First-principles data

Al5InAs5P (Cm, monoclinic) by PBEsol+D3 (remark: doubtful: it includes the strain energy of another functional's geometry) -> ΔE_mix vs. Cm In6As5P and Cm Al6As5P 3.389 meV atom⁻¹
Al4In2As5P (Cm, monoclinic) by HSE06 (remark: doubtful: it includes the strain energy of another functional's geometry) -> ΔE_mix vs. Cm In6As5P and Cm Al6As5P 4.895 meV atom⁻¹